First-principles data

When Nb3RuCN2 in Immm is calculated with PBEsol, the N(E) within ~0.2 eV of EF is 0.600 states/eV per atom, the G_Hill is 129.9 GPa, the VRH Young's modulus is 335.9 GPa, the Poisson's ratio (Voigt–Reuss–Hill average) is 0.293, the isotropic aggregate VP is 7.150 km/s and the speed of sound (shear waves, polycrystal) is 3.867 km/s. We ran PBEsol on Ag3AsSe4 in P-43m and found that its N(E) within ~0.2 eV of EF is 0.484 states/eV per atom, its G_Hill is 10.48 GPa, its VRH Young's modulus is 29.65 GPa, its elastic modulus C11 is 65.24 GPa, its elastic modulus C12 is 54.19 GPa and its elastic modulus C44 is 16.06 GPa.